rev-vdW-DF2 gives the reaction Ir(acac)(CO)2* → Ir(acac)(CO)* + CO* on Ir(111) precovered with 7.4 O per nm² (1.61 nm² cell, acac: acetylacetonate) a transition-state Ir–C bond length for the bond being broken of 3.00 Å, an imaginary frequency of the transition state (magnitude, rigid slab) of 48 cm-1 and a net adsorbate charge at the transition state from Bader analysis of 0.12 e.
rev-vdW-DF2 gives the reaction Ir(EtCp)* → Ir* + (EtCp)* on Al/Ir-terminated IrAl(110) (remark: the barrier may be too low, as DFT didn't follow the whole path; a much lower path may exist; DFT didn't follow the whole path) a transition-state Ir–C bond length for the bond being broken of 2.64 Å, an imaginary frequency of the transition state (magnitude, rigid slab) of 142 cm-1, a net adsorbate charge at the transition state from Bader analysis of -1.60 e and a ΔZPE‡ (forward) of -0.11 eV.
rev-vdW-DF2 gives Ir(CH₂CHCH₂)(CH₂CCH₂)* → Ir(CH₂CHCH₂)* + CH₂CCH₂* over the Si-terminated (011) facet of IrSi (b < a < c) a transition-state Ir–C bond length for the bond being broken of 3.37 Å, an imaginary frequency of the transition state (magnitude, rigid slab) of 86 cm-1, a net adsorbate charge at the transition state from Bader analysis of -1.86 e and a ΔZPE‡ (forward) of -0.05 eV.